Computed values

AgCu2Sn4 (C2/m), lattice fixed to that of NiCu2Sn4
functional: DFT (r2SCAN)
bulk modulus: 123 GPa

RbCrTeO6 (P312)
functional: DFT-PBEsol
bulk modulus: 55 GPa

FeRh4ZnPb2 (P4/mmm)
functional: DFT-PBEsol
atomic volume: 15 Å^3/atom

Mn3Pd (P-4m2)
functional: DFT-PBEsol
near-Fermi-level density of states (DOS, window half-width ≈ 0.4 eV): 1.076 states/eV per atom
maximum local spin moment: 2.978 Bohr magnetons

Tl2PdF3Br (Amm2)
functional: hybrid DFT (HSE06)
calculated Eg: 2.6 eV

shcherbinaite (V2O5)
functional: DFT (r2SCAN)
electron effective mass: 2.76 m0

Ca2IrZnC (P4/mmm)
functional: MGGAC
near-Fermi-level density of states (DOS, window half-width ≈ 0.2 eV): 0.423 states/eV per atom

PdNi2SnIn6 (Pm)
functional: SG4
near-Fermi-level density of states (DOS, window half-width ≈ 0.2 eV): 0.397 states/eV per atom

Ag5Au2SnSb (Imm2)
functional: DFT (r2SCAN)
remark: doubtful: it relaxed to a cell whose proportions differ from the given one's by over 8%
heat of formation: 0.1 eV atom⁻¹

ScTi2B6 (P6/mmm)
functional: DFT-PBEsol
heat of formation: -1.1 eV atom⁻¹

Mn4NiAl5 (P4/mmm), +2% biaxial strain in the (100) plane
functional: DFT (r2SCAN)
atomic volume: 14 Å^3/atom

CdTiWO6 (P-31c)
functional: DD-RSH-CAM
calculated Eg: 5.0 eV

Nb2TiCrN4 (Imma)
functional: DFT-PBEsol
near-Fermi-level density of states (DOS, window half-width ≈ 0.4 eV): 0.561 states/eV per atom
spin polarization near EF: 21.08 %
maximum local spin moment: 2.128 Bohr magnetons

Mg4PdAg2 (R-3m)
functional: DFT (r2SCAN)
ρ: 5.204 g/cm^3
avg. NN distance rNN: 2.769 angstrom
unit-cell parameter a: 4.566 angstrom
lattice parameter c: 22.23 angstrom
average Ag-site bond length (11 nearest neighbors): 2.898 angstrom

ordered InP0.6As0.4 (C2)
functional: DFT (r2SCAN)
atomic volume: 27 Å^3/atom

NiCu (Pm-3m)
functional: DFT-PBEsol
remark: doubtful: the cell is unstable against strain in DFT
bulk modulus: 194 GPa

Lu4NO3 (Pm-3m)
functional: hybrid DFT (HSE06)
heat of formation: -2.5 eV atom⁻¹

Re3Ir (Pm-3m), -2% equibiaxial strain in (001)
functional: PET-OMat-S (machine-learned potential)
atomic volume: 15 Å^3/atom

V2Pd3 (I4/mmm)
functional: MACE-MPA-0 (machine-learned potential)
atomic volume: 15 Å^3/atom

CrNiF6 (R-3), -2% biaxial strain in the (0001) plane
functional: DFT (LDA)
remark: doubtful: the run may have ended in a false, metastable or unconverged electronic or spin state
calculated Eg: 0.0 eV

Ni8Al (I4/mmm)
functional: hybrid DFT (HSE06)
calculated Eg: 0.0 eV

FeCo9Pt2 (P3m1), +1% equibiaxial strain in (11-20)
functional: DFT-PBEsol
lattice strain Δd/d0 of the (11-20) planes: -0.742 %

TiFe3Cd2 (P4/mmm)
functional: PET-OMat-S (machine-learned potential)
remark: without LO-TO splitting
ω_max(Γ): 250 cm^-1

TaRh2 (Immm)
functional: DFT (r2SCAN)
ρ: 14.14 g/cm^3
avg. NN distance rNN: 2.724 angstrom
unit-cell parameter a: 2.863 angstrom
length of lattice vector b: 3.695 angstrom
lattice parameter c: 8.585 angstrom
average Rh-site bond length (12 nearest neighbors): 2.784 angstrom